First-principles data

When Ca₄Pd₅P₅ (calcium palladium phosphide) (space group No. 63) is calculated with r2SCAN+rVV10, the crystallographic density Dx is 5.46 g cm⁻³, the formation energy ΔEcp relative to the most competing phases is 2 meV/atom, the E_coh is 4.56 eV/atom and the DOS at EF is 0.36 per eV per atom.
When HfNb₂C₃ (hafnium niobium carbide) (space group No. 164) is calculated with r2SCAN, the crystallographic density Dx is 9.53 g cm⁻³, the formation energy ΔEcp relative to the most competing phases is -3 meV/atom and the DOS at EF is 0.25 per eV per atom.
We ran r2SCAN on alpha-Si₃N₄ (space group No. 159) and found that its crystallographic density Dx is 3.19 g cm⁻³, its formation energy ΔEcp relative to the most competing phases is -497 meV/atom and its E_coh is 6.02 eV/atom. Measurements on it find a density of 3.19 g/cm³ (α, powder, X-ray density, X-ray diffraction) and a cohesive energy of 3993.2 kJ/mol, or 5.9124 eV per atom (α).
We ran r2SCAN on MgNb₂O₆ (magnesium niobium oxide) (space group No. 136) and found that its crystallographic density Dx is 4.95 g cm⁻³, its formation energy ΔEcp relative to the most competing phases is 36 meV/atom and its E_coh is 6.47 eV/atom. Measurements on MgNb2O6 (magnocolumbite, Pbcn) find a density of 4.99 g/cm³.
When trirutile CuTa₂O₆ is calculated with r2SCAN, the crystallographic density Dx is 8.47 g cm⁻³, the formation energy ΔEcp relative to the most competing phases is 43 meV/atom and the E_coh is 6.63 eV/atom.
When 1T'-TaTe₂ is calculated with vdW-DF3-opt2, the crystallographic density Dx is 9.22 g cm⁻³, the formation energy ΔEcp relative to the most competing phases is -41 meV/atom and the DOS at EF is 0.36 per eV per atom. Experimentally, it has a density of 9.16 g/cm³ (monoclinic).
We ran r2SCAN on intermetallic LiNiZn₃ (space group No. 63) and found that its crystallographic density Dx is 6.95 g cm⁻³, its formation energy ΔEcp relative to the most competing phases is 22 meV/atom, its E_coh is 2.33 eV/atom and its DOS at EF is 0.32 per eV per atom.
We ran r2SCAN on intermetallic Cd₆In (space group No. 123) and found that its crystallographic density Dx is 7.90 g cm⁻³, its formation energy ΔEcp relative to the most competing phases is 53 meV/atom, its E_coh is 1.21 eV/atom and its DOS at EF is 0.34 per eV per atom.